| Compound | Space group | Functional | Lowest optical phonon frequency at Γ (imaginary shown as negative) [1/cm] |
|---|---|---|---|
| Al6Ag | #12 | DFT-HSE06 | 74.41 |